Computed values

| Crystal | Space group | Theory | Result |
|---|---|---|---|
| CdMn4O5 | I-4 | r2SCAN+U | density 4.95 g/cm^3 |
| TlAuI2 | C2/m | HSE06 | calculated direct band gap 3.34 eV; density 5.97 g/cm^3 |
| Al5CrO6(OH)6 | P2_1/m | r2SCAN+U | compression modulus 154 GPa |
| MnAlBO4 | Pnma | r2SCAN+U | mean atomic volume 9.3 Å^3/atom |